DFT results

DFT-HSE06 run on In3GaAl2AsSb5 in P1, No. 1 finished: mean bond length at the In site for 4-fold coordination = 2.789 Å
DFT-r2SCAN run on In2Ga3BAs6 in Pm, No. 6 finished: mean bond length at the In site for 4-fold coordination = 2.588 Å, mean bond length at the Ga site for 4-fold coordination = 2.466 Å
DFT-r2SCAN run on Y2Co2In in C2/c, No. 15 finished: mean bond length at the In site for 4-fold coordination = 2.720 Å
HSE06+D3 run on In2Ga4SeS5 in Cm, No. 8 finished: mean bond length at the In site for 4-fold coordination = 2.559 Å
HSE06+D3 run on Al4InGaSe6 in Cm, No. 8 finished: mean bond length at the In site for 4-fold coordination = 2.642 Å, mean bond length at the Al site for 4-fold coordination = 2.471 Å
DFT-r2SCAN run on ordered B3Al0.5In0.5Sb3As in Fmm2, No. 42 finished: mean bond length at the In site for 4-fold coordination = 2.632 Å
DFT-r2SCAN run on In2GaAl2B3P8 in P222, No. 16 finished: mean bond length at the In site for 4-fold coordination = 2.462 Å
r2SCAN+D3(BJ) run on AlIn7Se8 in Cm finished: mean bond length at the In site for 4-fold coordination = 2.674 Å, mean bond length at the Al site for 4-fold coordination = 2.518 Å